MACE-MPA-0 (machine-learned potential) gives Ge₂N₈Si₃Sn (Pm) a shear modulus (Hill average) of 74.93 GPa, a Young's modulus (Hill average) of 193.6 GPa, a Poisson's ratio (Hill average) of 0.292, a Vickers hardness (empirical estimate) of 11.31 GPa, a longitudinal speed of sound in a polycrystal of 7.538 km/s and a transverse speed of sound in a polycrystal of 4.088 km/s.
PET-OMAD-S (machine-learned potential) gives cubic perovskite CaNbO₃ (Pm-3m) a shear modulus (Hill average) of 62.27 GPa, a Young's modulus (Hill average) of 168.5 GPa, an elastic constant C11 of 388.1 GPa, an elastic constant C12 of 92.03 GPa, an elastic constant C44 of 31.73 GPa and a Poisson's ratio (Hill average) of 0.353.
PET-MAD-S 1.6+D3(BJ) (machine-learned potential) predicts that As₂Ga₄PSb (Cm) has a shear modulus (Hill average) of 39.95 GPa, a Young's modulus (Hill average) of 99.37 GPa, a Poisson's ratio (Hill average) of 0.244, a Vickers hardness (empirical estimate) of 6.032 GPa, a longitudinal speed of sound in a polycrystal of 4.759 km/s and a transverse speed of sound in a polycrystal of 2.770 km/s.
PET-OMat-S (machine-learned potential) gives AgNiSn (I4/mmm) a shear modulus (Hill average) of 35.68 GPa, a Young's modulus (Hill average) of 96.07 GPa, an elastic constant C11 of 137.4 GPa, an elastic constant C12 of 100.4 GPa, an elastic constant C13 of 77.46 GPa and an elastic constant C33 of 151.8 GPa.